A Si dangling bond (backed by three Si, a centre of the Pb family) near the interface of SiO2 on fully strained Si0.75Ge0.25(110) (a∥ = a_Si) (0.9 Å into the Si0.75Ge0.25 from interface 1, total charge 0, reaction: Si• + H2S → Si-SH + H) was studied in RPBE (remark: one path at one site in one model; the bonds that change differ from those named; the released atom ends up bonded, not free; the products have a lower arrangement; not checked against measurements), where its reverse barrier equals 0.33 eV.